Cu(111) (clean surface), reaction HfCl4 → HfCl4* (between the inhibitors) at a full inhibitor layer of p-toluidine (bound by toluidine → C7H8N* + ½ H2; 4.0 per nm²), less one molecule per cell,, 1.48 nm² cell by optB88-vdW//r²SCAN+rVV10 (remark: not checked against measurements; the inhibitors move aside, over an unknown barrier) -> E(adsorbed products) − E(separated reactants) -1.72 eV
OH-terminated amorphous HfO2 (6.7 OH nm⁻²), reaction C8H18O3P* + H2O → OctPO3H2 + OH* at a full inhibitor layer of octylphosphonic acid (bound by OctPO3H2 + OH* → PC8H17O3* + H* + H2O; 5.0 per nm²), 1.19 nm² cell, gas at 10 Pa by transition-state theory on rev-vdW-DF2//r²SCAN+rVV10 (remark: r2SCAN+rVV10 missed its lab check on layers' densities and losses; a higher saddle may lie on the way; an unconfirmed saddle; one patch of a glass that a learned potential made; other bonds change too; the top comes before the co-reactant splits; with estimated vibrations) -> Arrhenius activation energy E_a with the adsorbed state as initial state, T = 250 °C 0.58 eV, log10[k(250 °C)/s⁻¹] for the adsorbed precursor state reacting 9.4, log10 of the back-reaction rate constant in s⁻¹ at 250 °C 12.7, log10 of the reaction probability at 250 °C -8.4
a-SiO2 (4.1 OH/nm²) bearing O-Co(CO)2* formed by O-H* + CpCo(CO)2 → O-Co(CO)2* + CpH, reaction Co(CO)2* + H2 → CoH(CO)2* + H* (with that H on an atom that held the fragment), 1.45 nm² cell by r²SCAN+rVV10 (remark: one patch of a glass that a learned potential made; other bonds change too; the precursor's own reaction is doubtful; the slab has a lower form) -> d_TS(H–O) of the bond formed in the reaction 1.47 Å, d_TS(Co–H) of the bond formed in the reaction 1.63 Å, transition-state distance of the cleaved H-H bond 0.90 Å, lower bound on the magnitude of the imaginary vibrational frequency at the transition state 732 1/cm
Mo(110) (clean surface), reaction CoCp2 → Co(C5H5)* + C5H5* (CoCp2 = bis(cyclopentadienyl)cobalt), 1.12 nm² cell by optB88-vdW//r²SCAN+rVV10 (remark: r2SCAN+rVV10 missed its lab check on barriers; from a constrained structure, not a true saddle) -> transition-state energy relative to the separated reactants -2.88 eV
hydroxylated h-La2O3(0001) with 10.0 OH nm⁻², reaction Ru(tmm)(CO)3 → RuC7H6O3* (in which the surface's O-H bond parts; Ru(tmm)(CO)3 = tricarbonyl(trimethylenemethane)ruthenium) at a full inhibitor layer of aniline (bound by aniline + OH* → C6H6N* + H2O; 3.3 per nm²), 1.20 nm² cell by optB88-vdW//r²SCAN+rVV10 (remark: not checked against measurements; the inhibitors move aside, over an unknown barrier; the slab has a lower form; the surface has many forms, and lower ones may exist) -> transition-state energy relative to the separated reactants 0.95 eV, activation barrier relative to the adsorbed state 1.87 eV, change in transition-state energy due to the inhibitor (inhibited − uninhibited, most favorable site on each) 1.17 eV
W(110) (clean surface), reaction MoO2Cl2 → MoOCl2* + O* at a full inhibitor layer of ethanol (bound by EtOH → C2H5O* + ½ H2; 6.7 per nm²), less one molecule per cell,, 1.48 nm² cell by rev-vdW-DF2//r²SCAN+rVV10 (remark: not checked against measurements; other bonds change too; the reference layer relaxed to a lower form) -> E(adsorbed products) − E(separated reactants) -3.45 eV
amorphous WO3 slab with a surface OH density of 4.1 per nm², modeling the native oxide on tungsten, dicarbonyl(methylcyclopentadienyl)(nitrosyl)molybdenum adsorbed, 1.46 nm² cell by transition-state theory on r²SCAN+rVV10 (remark: not checked against measurements; one patch of a glass that a learned potential made) -> Arrhenius E_a for molecular desorption at 250 °C 0.76 eV, log₁₀ of the Arrhenius prefactor for desorption of the intact molecule, in s⁻¹, at 250 °C 18.0, log10 of the first-order rate constant for molecular desorption in s⁻¹ at 150 °C 8.9, log10 of the first-order rate constant for molecular desorption in s⁻¹ at 250 °C 10.6, log10 of the first-order rate constant for molecular desorption in s⁻¹ at 350 °C 11.8, log10 of the first-order rate constant for molecular desorption in s⁻¹ at 450 °C 12.6
amorphous MoO3 with 4.1 OH per nm² (a model of molybdenum's native oxide), carrying the product of Ru(dmbd)(CO)3 → Ru(dmbd)(CO)2* + CO, H2 adsorbed, 1.46 nm² cell by optB88-vdW//r²SCAN+rVV10 (remark: not checked against measurements; one patch of a glass that a learned potential made; the precursor's own reaction is doubtful) -> molecular adsorption energy (negative if bound) 0.09 eV
bare TiN(100) surface, reaction RuCpEt(CO)2 → Ru(C5H5)Et(CO)* + CO* (RuCpEt(CO)2 = dicarbonyl(cyclopentadienyl)(ethyl)ruthenium) at a full inhibitor layer of bis(dimethylamino)dimethylsilane (bound by SiMe2(NMe2)2 → SiC4H12N* + C2H6N*; 1.1 per nm²), 1.78 nm² cell by optB88-vdW//r²SCAN+rVV10 (remark: not checked against measurements; from a constrained structure, not a true saddle) -> transition-state energy relative to the separated reactants 0.41 eV, change in transition-state energy due to the inhibitor (inhibited − uninhibited, most favorable site on each) 0.91 eV
OH-terminated amorphous TiO2 (4.1 OH nm⁻²), reaction [C5H7O2]* + TiCl4 → Cl* + [C5H7O2]TiCl3* at a full inhibitor layer of acetylacetone (enol) (bound by Hacac + OH* → C5H7O2* + H2O; 2.0 per nm²), less one molecule per cell,, 1.46 nm² cell, gas at 10 Pa by transition-state theory on rev-vdW-DF2//r²SCAN+rVV10 (remark: not checked against measurements; from a constrained structure, not a true saddle; one patch of a glass that a learned potential made; with estimated vibrations) -> log10[k(250 °C)/s⁻¹] for the adsorbed precursor state reacting 7.2
bare NiSi(010), in the setting Pnma, whose b is the shortest axis, reaction [C4H9S]* + Ru(tmm)(CO)3 → [C4H9S]Ru(tmm)(CO)2* + CO (Ru(tmm)(CO)3 = tricarbonyl(trimethylenemethane)ruthenium) at a full inhibitor layer of butanethiol (bound by BuSH → C4H9S* + H*; 4.4 per nm²), less one molecule per cell,, 1.13 nm² cell by optB88-vdW//r²SCAN+rVV10 (remark: not checked against measurements; a spectator ligand has slipped on or left its metal; other bonds change too; the reference layer relaxed to a lower form; the slab has a lower form) -> E(adsorbed products) − E(separated reactants) 0.98 eV, reaction energy from the separated reactants to the separated products 2.61 eV
bare Ru(0001), reaction RuO4 → RuO3* + O* at a full inhibitor layer of butanoic acid (bound by nPrCOOH → C4H7O2* + ½ H2; 6.3 per nm²), less one molecule per cell,, 1.57 nm² cell, gas at 10 Pa by transition-state theory on r²SCAN+rVV10 (remark: not checked against measurements; from a constrained structure, not a true saddle; the adsorbed precursor is ionized, so this holds only at about one per cell; the inhibitors move aside, over an unknown barrier; the rate leaves out the wait in a deeper state, so may be far too fast; the top may be a constrained point on the way into the layer; with estimated vibrations) -> log10 of the site-normalized net reaction rate in s⁻¹ at 150 °C, with competing channels neglected 4.1, log10 of the site-normalized net reaction rate in s⁻¹ at 250 °C, with competing channels neglected 3.8, log10 of the site-normalized net reaction rate in s⁻¹ at 350 °C, with competing channels neglected 3.4